Calculated properties

Crystal	Symmetry	System	Functional	Lattice parameter a [Å]	avg. dopant–NN distance (8 neighbors) [Å]	Volumetric strain based on volume per atom [%]
Heusler AlCo2Nb	#225	point defect Ir_Co, 1 out of 16	DFT (PBEsol)	5.920	2.616	1.290